transition-state theory on ωB97M-V//r²SCAN+rVV10 predicts that HfCl4 adsorbed on a full inhibitor layer of bis(dimethylamino)dimethylsilane (bound by SiMe2(NMe2)2 + 2 H* → SiC4H13N* + C2H7N; 2.0 per nm²) on amorphous WO3 with 4.1 OH/nm² (model of the native oxide on W) (A = 1.46 nm², P = 10 Pa) (remark: not checked against measurements; one patch of a glass that a learned potential made; other bonds change too; with estimated vibrations) has a log10 of the equilibrium fractional coverage by the intact molecule, ignoring reactions (250 °C) of -0.1.

transition-state theory on optB88-vdW//r²SCAN+rVV10 predicts that MoCl5 adsorbed on a full inhibitor layer of 1,2,4-triazole (bound by triazole + OH* → C2H2N3* + H2O; 3.4 per nm²) on amorphous SiO2 with 4.1 OH per nm² (1.45 nm² cell, gas at 10 Pa) (remark: not checked against measurements; one patch of a glass that a learned potential made; the slab has a lower form; with estimated vibrations) has a log10 of the equilibrium fractional coverage by the intact molecule, ignoring reactions (400 °C) of -3.3.

transition-state theory on rev-vdW-DF2//r²SCAN+rVV10 gives dicarbonyl(methylcyclopentadienyl)(nitrosyl)molybdenum adsorbed on a-Al2O3 with an OH site density of 7.2 sites/nm² (A = 1.11 nm², P = 10 Pa) (remark: not checked against measurements; one patch of a glass that a learned potential made; the slab has a lower form) a log10 of the equilibrium fractional coverage by the intact molecule, ignoring reactions (250 °C) of -6.3.

transition-state theory on optB88-vdW//r²SCAN+rVV10 gives tricarbonyl(2,3-dimethylbutadiene)ruthenium adsorbed on a full inhibitor layer of butylphosphonic acid (bound by BuPO3H2 → PC4H10O3* + ½ H2; 5.7 per nm²), less one molecule per cell, on bare ruthenium(0001) (A = 1.57 nm², P = 10 Pa) (remark: not checked against measurements; the reference layer relaxed to a lower form; with estimated vibrations) a log10 of the equilibrium fractional coverage by the intact molecule, ignoring reactions (250 °C) of -9.4.

transition-state theory on r²SCAN+rVV10 gives (cyclopentadienyl)tris(dimethylamido)hafnium adsorbed on a full inhibitor layer of butanethiol (bound by BuSH → C4H9S* + ½ H2; 6.1 per nm²) on bare Cu(111) (1.48 nm² cell, gas at 10 Pa) (remark: not checked against measurements; with estimated vibrations) a log10 of the equilibrium fractional coverage by the intact molecule, ignoring reactions (250 °C) of -11.5.

transition-state theory on rev-vdW-DF2//r²SCAN+rVV10 predicts that MoOF4 adsorbed on disordered RuO2 layer on Ru(0001), with 3.8 OH per nm² (a model of ruthenium's native oxide) (1.57 nm² cell, gas at 10 Pa) (remark: not checked against measurements; a structure isn't fully relaxed; its electronic state is in doubt; one patch of a glass that a learned potential made; the reference surface relaxed to a lower form) has a log10 of the equilibrium fractional coverage by the intact molecule, ignoring reactions (250 °C) of 0.0.

transition-state theory on optB88-vdW//r²SCAN+rVV10 gives bis(dimethylamino)dimethylsilane adsorbed on TiN(111) covered by a complete O layer continuing the N sublattice, with H on one third of the O atoms (A = 0.93 nm², P = 10 Pa) (remark: not checked against measurements) a log10 of the equilibrium fractional coverage by the intact molecule, ignoring reactions (250 °C) of -2.4.

transition-state theory on r²SCAN+rVV10 gives bis(tert-butylimido)bis(dimethylamido)molybdenum adsorbed on a full inhibitor layer of pyridine (bound by pyridine → C5H4N* + ½ H2; 4.7 per nm²) on bare W(110) (1.48 nm² cell, gas at 10 Pa) (remark: not checked against measurements; with estimated vibrations) a log10 of the equilibrium fractional coverage by the intact molecule, ignoring reactions (250 °C) of -9.6.

transition-state theory on rev-vdW-DF2//r²SCAN+rVV10 gives Mo(CO)6 adsorbed on a-Si2N2O surface with 1.7 NH2 nm⁻², 3.4 OH nm⁻² and 3.4 NH nm⁻² (A = 1.18 nm², P = 10 Pa) (remark: not checked against measurements; one patch of a glass that a learned potential made; the slab has a lower form) a log10 of the equilibrium fractional coverage by the intact molecule, ignoring reactions (250 °C) of -9.1.

transition-state theory on rev-vdW-DF2//r²SCAN+rVV10 predicts that dicarbonyl(methylcyclopentadienyl)(nitrosyl)molybdenum adsorbed on a full inhibitor layer of bis(dimethylamino)dimethylsilane (bound by SiMe2(NMe2)2 → SiC6H17N2* + ½ H2; 2.0 per nm²) on bare molybdenum(110) (A = 1.54 nm², P = 10 Pa) (remark: not checked against measurements; with estimated vibrations) has a log10 of the equilibrium fractional coverage by the intact molecule, ignoring reactions (250 °C) of -9.0.

transition-state theory on HSE06-D3(BJ)//r²SCAN+rVV10 gives HfCl4 adsorbed on a full inhibitor layer of acetic acid (bound by AcOH + OH* → C2H3O2* + H2O; 5.7 per nm²) on wz-CoO(0001) with 5.7 bridging OH nm⁻², as a model of the native oxide on cobalt (A = 1.40 nm², P = 10 Pa) (remark: not checked against measurements; with estimated vibrations) a log10 of the equilibrium fractional coverage by the intact molecule, ignoring reactions (250 °C) of -9.0.

transition-state theory on HSE06-D3(BJ)//r²SCAN+rVV10 gives SiCl4 adsorbed on H–Si(110) (every top-layer Si singly H-terminated) (A = 1.25 nm², P = 10 Pa) (remark: not checked against measurements) a log10 of the equilibrium fractional coverage by the intact molecule, ignoring reactions (250 °C) of -8.4.

transition-state theory on HSE06-D3(BJ)//r²SCAN+rVV10 predicts that tricarbonyl(trimethylenemethane)ruthenium adsorbed on a full inhibitor layer of butyltrihydroxysilane (bound by Si(nBu)(OH)3 + NH2* → SiC4H11O3* + NH3; 3.4 per nm²), less one molecule per cell, on NH2/NH-terminated amorphous Si3N4 (4.3 NH2/nm², 4.3 NH/nm²) (A = 1.16 nm², P = 10 Pa) (remark: not checked against measurements; one patch of a glass that a learned potential made; the reference layer relaxed to a lower form; the slab has a lower form; with estimated vibrations) has a log10 of the equilibrium fractional coverage by the intact molecule, ignoring reactions (250 °C) of -7.7.

transition-state theory on HSE06-D3(BJ)//r²SCAN+rVV10 gives tricarbonyl(trimethylenemethane)ruthenium adsorbed on a full inhibitor layer of bis(dimethylamino)dimethylsilane (bound by SiMe2(NMe2)2 + H* → SiC4H12N* + C2H7N; 1.7 per nm²) on amorphous HfO2 with 6.7 OH per nm² (1.19 nm² cell, gas at 10 Pa) (remark: not checked against measurements; one patch of a glass that a learned potential made; with estimated vibrations) a log10 of the equilibrium fractional coverage by the intact molecule, ignoring reactions (250 °C) of -8.6.

transition-state theory on rev-vdW-DF2//r²SCAN+rVV10 predicts that bis(ethylcyclopentadienyl)ruthenium adsorbed on a full inhibitor layer of ethanol (bound by EtOH + OH* → C2H5O* + H2O; 5.6 per nm²) on Cu native-oxide surrogate, Cu2O(100) with 5.6 bridging OH per square nanometer (A = 1.43 nm², P = 10 Pa) (remark: not checked against measurements; with estimated vibrations) has a log10 of the equilibrium fractional coverage by the intact molecule, ignoring reactions (250 °C) of -10.5.

transition-state theory on optB88-vdW//r²SCAN+rVV10 gives tris(acetylacetonato)ruthenium adsorbed on AlN(0001) with every outermost Al atom capped, 75% by NH2 and 25% by NH3 (A = 1.00 nm², P = 10 Pa) (remark: not checked against measurements; crowded by its periodic images; the polar slab has an unscreened field) a log10 of the equilibrium fractional coverage by the intact molecule, ignoring reactions (250 °C) of -6.6.

transition-state theory on r²SCAN+rVV10 gives bis(ethylcyclopentadienyl)ruthenium adsorbed on a full inhibitor layer of 3-hexyne (bound by hexyne + H* → C6H11*; 3.0 per nm²) on hydroxylated monoclinic ZrO2(-111), with 4.5 bridging OH per nm² (1.33 nm² cell, gas at 10 Pa) (remark: not checked against measurements; with estimated vibrations) a log10 of the equilibrium fractional coverage by the intact molecule, ignoring reactions (250 °C) of -8.7.

transition-state theory on optB88-vdW//r²SCAN+rVV10 gives H2 adsorbed on a full inhibitor layer of trimethoxy(propyl)silane (bound by Si(nPr)(OMe)3 + H* → SiC5H13O2* + CH4O; 1.6 per nm²) on a-Ta2O5 with an OH site density of 4.7 sites/nm² (A = 1.27 nm², P = 10 Pa) (remark: r2SCAN+rVV10 missed its lab check on layers' densities and losses; one patch of a glass that a learned potential made; the slab has a lower form) a log10 of the equilibrium fractional coverage by the intact molecule, ignoring reactions (250 °C) of -8.4.

transition-state theory on HSE06-D3(BJ)//r²SCAN+rVV10 predicts that GeCl4 adsorbed on bare Ge(100), with buckled dimers (p(2×2)) (1.28 nm² cell, gas at 10 Pa) (remark: not checked against measurements) has a log10 of the equilibrium fractional coverage by the intact molecule, ignoring reactions (250 °C) of -6.3.

transition-state theory on r²SCAN+rVV10 gives butanethiol adsorbed on GaN(0001) with every outermost Ga atom capped, 75% by OH and 25% by H2O (A = 1.05 nm², P = 10 Pa) (remark: not checked against measurements; the polar slab has an unscreened field; the slab has a lower form) a log10 of the equilibrium fractional coverage by the intact molecule, ignoring reactions (250 °C) of -7.7.

transition-state theory on optB88-vdW//r²SCAN+rVV10 gives MoO2Cl2 adsorbed on a full inhibitor layer of butanethiol (bound by BuSH → C4H9S* + ½ H2; 6.1 per nm²), less one molecule per cell, on bare cobalt(0001) (A = 1.47 nm², P = 10 Pa) (remark: not checked against measurements; with estimated vibrations) a log10 of the equilibrium fractional coverage by the intact molecule, ignoring reactions (400 °C) of -0.4.

transition-state theory on r²SCAN+rVV10 predicts that MoO2Cl2 adsorbed on a full inhibitor layer of butanal (bound by butanal → C4H7O* + H*; 3.8 per nm²), less one molecule per cell, on clean C54-TiSi2(001) (A = 1.57 nm², P = 10 Pa) (remark: not checked against measurements; the slab has a lower form; with estimated vibrations) has a log10 of the equilibrium fractional coverage by the intact molecule, ignoring reactions (400 °C) of 0.0.